Calculated properties

Calculations on Ti3Ni5 [Amm2] with r²SCAN (remark: doubtful: it includes the strain energy of another functional's geometry) yield an energy of mixing from Ti and Ni in the P63/mmc structure of -377.4 meV/atom.